{"formula": "Ba4O12Sn2TiZr", "sg": "#139", "xc": "r²SCANh", "remark": "doubtful: it includes the strain energy of another functional's geometry", "E_mix (ref. Ba2TiSnO6 and Ba2ZrSnO6, both P4/mmm) [meV atom⁻¹]": -2.811}